Computed values

Q: What does r2SCAN+rVV10 give for NH4At2 in P42/nmc?
A: The volume magnetization μ_0M is 0.016 T and the spin polarisation at the Fermi level is 2 %.

Q: What does DFT-r2SCAN give for GdPtCrO₆ in P3̄1c, no. 163?
A: The volume magnetization μ_0M is 0.85 T and the spin polarisation at the Fermi level is 100 %.

Q: What does DFT-r2SCAN give for ScZrIn2 in P4/mmm?
A: The volume magnetization μ_0M is 0.071 T and the spin polarisation at the Fermi level is 21 %.

Q: What does DFT-r2SCAN give for V₁₂CrSi₃ in Pmmm, no. 47?
A: The volume magnetization μ_0M is 0.055 T and the spin polarisation at the Fermi level is -14 %.